Simulation summary

1. amorphous phase of InGaZnO4 (3 K/ps quench), In atom (neighbours O at 2.07, 2.13, 2.19, 2.22, 2.25 and 2.36 Å; nearest metal Ga at 3.17 Å; 2.63 Å from the defect) at interstitial H (charge +1; as a hydroxyl; nearest metals Zn at 2.4 Å, In at 2.6 Å, In at 2.7 Å, In at 2.8 Å and In at 2.8 Å): r²SCAN (remark: such values missed their lab check, which had only other elements; a learned potential made the glass; the sign means little, as η is near 1) ¹¹⁵In NQCC (C_Q) -213 MHz, quadrupolar asymmetry 0.93